Simulation summary

* thorium tritelluride [P21/m]: vdW-DF-cx net magnetization 0.00 μB per atom
* Nb5Pd4As4 [I4/m]: r2SCAN meta-GGA net magnetization 0.00 μB per atom
* Rb3MnF6 [I41/a]: r2SCAN+U (remark: the magnetic order is undecided) net magnetization 0.40 μB per atom
* TiNi3 [R-3m]: r2SCAN meta-GGA net magnetization 0.00 μB per atom
* CsAu3S2 [C2]: HSEsol net magnetization 0.00 μB per atom
* YZrFe4 [F-43m]: r2SCAN meta-GGA net magnetization 1.16 μB per atom
* Ta7Nb3Ir3Pt7 [Pmm2]: GGA-PBE net magnetization 0.00 μB per atom
* Ga2SnBi2 [R-3m]: r2SCAN meta-GGA net magnetization 0.00 μB per atom
* CsBa2Nb3O10 [P4/mmm]: r2SCAN meta-GGA net magnetization 0.00 μB per atom
* RePt2Ag [R-3m]: r2SCAN meta-GGA net magnetization 0.00 μB per atom
* Sc6Be16Ge7 [P-6]: r2SCAN meta-GGA net magnetization 0.00 μB per atom
* La2MgCrO6 [P21/c]: GGA-PBE net magnetization 0.20 μB per atom
* nickel beryllide [Pm-3m]: GGA-PBE net magnetization 0.00 μB per atom
* Cs4NiFe3O8 [P-4]: r2SCAN meta-GGA net magnetization 0.12 μB per atom
* RbYbPt3 [P-3m1]: r2SCAN meta-GGA net magnetization 0.10 μB per atom
* BaMn2N2 [I4/mmm]: r2SCAN meta-GGA net magnetization 0.00 μB per atom